Calculated properties

crystal; space group; method; result
NaRhBi; Pnma, No. 62; r²SCAN+rVV10; "elastic shear modulus 20 GPa; modulus of elasticity 56 GPa"
TaZn2Ga; P4/mmm, No. 123; r²SCAN; "second-largest principal plasma energy ħω_p as a fraction of the largest 1; solar absorptivity of a planar surface 49 %; visible light transmittance of a film 10 nm thick 25 %; localised surface plasmon Q factor (−ε1/ε2) for 300 nm light 0.00; reflectance R at λ = 300 nm 42 %; ΔR between polarizations at 300 nm 8 points"
MgZnTe2; P-4m2, No. 115; r²SCAN; bulk elastic modulus 43 GPa
ZnTiN2; Pna21; HSE; "HSE06 lattice thermal conductivity in the a direction at 300 K from the phonon BTE 24.63 W/m-K; κph,b (300 K, HSE06 BTE) 25.31 W/m-K; κL along c at 300 K (HSE06, phonon BTE) 24.92 W/m-K; phonon mean free path at 50% cumulative lattice thermal conductivity at 300 K (BTE, HSE06) 185.6 nm; mean lattice contribution to the thermal conductivity at 300 K with all elements monoisotopic (Boltzmann equation, HSE06) 25.68 W/m-K; proportion of heat-carrying phonon scattering due to 4-phonon interactions at 300 K (Peierls-Boltzmann equation, HSE06 hybrid functional) 3.7 %"